First-principles data

* Ti3Mo4 (I4/mmm), at 10 GPa: r²SCAN change in cell volume -4.912 %
* Hf5TaVC3 (P3m1), under 3 GPa pressure: r²SCAN change in cell volume -2.081 %
* Gd3AlO (P-4m2), under 6 GPa pressure: PBEsol change in cell volume -6.012 %
* NbRu5CoAl5 (I-4m2), under 9 GPa pressure: r²SCAN change in cell volume -3.668 %
* NbW7 (P4/mmm), under 8 GPa pressure: r²SCAN change in cell volume -2.509 %
* Nb3W4Mo (I4/mmm), at 5 GPa: r²SCAN change in cell volume -1.851 %
* Ti3MoAl2 (P4/mmm), under 4 GPa pressure: r²SCAN change in cell volume -2.796 %
* Ge5SSe2Te2 (R-3m), at 1 GPa: r²SCAN change in cell volume -1.618 %
* ScHfN (P-6m2), at 10 GPa: r²SCAN change in cell volume -6.215 %
* Bi2SbGaS6 (R3m), under 6 GPa pressure: r2SCAN+D3(BJ) change in cell volume -10.57 %
* Ni5Cu7 (P3m1), under 4.5 GPa pressure: PBEsol change in cell volume -2.205 %
* Sn2Si5C6Ge (R3m), under 2.5 GPa pressure: r²SCAN change in cell volume -1.546 %
* LiHf2Cl6 (P-31m), under 1.5 GPa pressure: r²SCAN change in cell volume -3.633 %
* PdPt2NiGe2 (P3m1), at 4.5 GPa: r²SCAN change in cell volume -2.618 %
* oxygen (P4_2/mnm), under 8 GPa pressure: HSE06+D3 change in cell volume -37.13 %
* Ca3FeNb2O9 (P-3m1), at 6 GPa: PBEsol change in cell volume -3.245 %
* C3H20Cl2N2O5Pt (P-1), under 2 GPa pressure: r2SCAN+D3(BJ) change in cell volume -9.173 %
* In4Ga3P3As4 (R3m), under 3 GPa pressure: HSE06 change in cell volume -3.903 %
* HfTi2C2 (P3m1), under 2.5 GPa pressure: r²SCAN change in cell volume -1.633 %